First-principles data

formula & symmetry & method & result \\
\hline
B4C2SeS & I-4 & DD-r2SCANH & energy at which optical absorption first reaches 10 per micrometre 4.914 eV; optical reflectivity at a wavelength of 589 nm 22.30 %; 589 nm refractive index 2.790; absorption index k at 589 nm 0.002; 193 nm refractive index 4.294; absorption index k at 193 nm 1.028 \\
monoclinic Ba3SrSnS5 & Cm, No. 8 & GGA-PBEsol & energy at which optical absorption first reaches 10 per micrometre 1.646 eV; 193 nm refractive index 1.940; absorption index k at 193 nm 1.602 \\
rhombohedral Sn2BiSbSe6 & R3, No. 146 & EV93 & energy at which optical absorption first reaches 10 per micrometre 1.429 eV; optical reflectivity at a wavelength of 589 nm 41.05 %; 589 nm refractive index 4.211; absorption index k at 589 nm 1.192; 193 nm refractive index 1.451; absorption index k at 193 nm 1.842 \\
tetragonal BeHg2PbS4 & P-42m, No. 111 & HSE & energy at which optical absorption first reaches 10 per micrometre 2.342 eV; optical reflectivity at a wavelength of 589 nm 27.39 %; 589 nm refractive index 3.194; absorption index k at 589 nm 0.073; 193 nm refractive index 1.838; absorption index k at 193 nm 1.764 \\
Ag4CuAuV2Te8 & I-4m2 & GGA-PBEsol & energy at which optical absorption first reaches 10 per micrometre 1.172 eV; optical reflectivity at a wavelength of 589 nm 36.43 %; 589 nm refractive index 2.672; absorption index k at 589 nm 1.825; 193 nm refractive index 1.977; absorption index k at 193 nm 2.050 \\
cubic magnesium telluride (MgTe) & Fm-3m, No. 225 & GGA-PBEsol & energy at which optical absorption first reaches 10 per micrometre 2.458 eV; optical reflectivity at a wavelength of 589 nm 33.37 %; 589 nm refractive index 3.735; absorption index k at 589 nm 0.018; 193 nm refractive index 1.112; absorption index k at 193 nm 2.678 \\
monoclinic BaCuNiF6 & C2, No. 5 & HSE & energy at which optical absorption first reaches 10 per micrometre 4.256 eV; optical reflectivity at a wavelength of 589 nm 4.985 %; 589 nm refractive index 1.575; absorption index k at 589 nm 0.000; 193 nm refractive index 1.562; absorption index k at 193 nm 0.004 \\
Ca9TeSe2C9 & P-62m & r²SCAN & energy at which optical absorption first reaches 10 per micrometre 2.260 eV; optical reflectivity at a wavelength of 589 nm 25.75 %; 589 nm refractive index 3.059; absorption index k at 589 nm 0.057; 193 nm refractive index 2.088; absorption index k at 193 nm 1.605 \\